Calculated properties

Ta grown pseudomorphically on Au(100)
functional: RPBE
remark: the same calculation in r2SCAN+rVV10 missed its lab check on wetting
energy per atom to add monolayer 1 from the unstrained bulk metal (negative if it wets): 1.27 eV
change in surface energy from the first monolayer, against the bulk metal: 2.31 J/m²
binding energy per atom of the first monolayer against free atoms (positive if bound): 6.20 eV
energy per atom to bury the first monolayer under the substrate's top layer: -1.43 eV

bare NiAl (110) substrate, Se atom (bonded to 2 H, and to Ni of the surface) of intact adsorbed H2Se, at a coverage of 1.08/nm²
functional: r2SCAN on r2SCAN+rVV10 geometries
remark: at best metastable, as a reacted form is lower
Bader charge of Se (ground state): 0.22 e
Bader charge of Se (with the core hole, counting its charge): 0.13 e
adsorbate's gain of Bader electrons with the core hole (which overstates the charge transfer): 0.72